First-principles data

| crystal | functional | remark | result |
|---|---|---|---|
| hexagonal MoS2(0001)/CaPdF6(01-12) junction | r²SCAN+rVV10 | - | ideal work of separation (W_sep) 0.197 J m-2; shortest interatomic distance across the interface 2.73 angstrom; dipole-induced potential shift at the interface -0.656 eV |
| ZrSi2(010)/PbZrO3(001) junction | r²SCAN+rVV10 | this method failed a lab check: work of separation | ideal work of separation (W_sep) 1.73 J m-2 |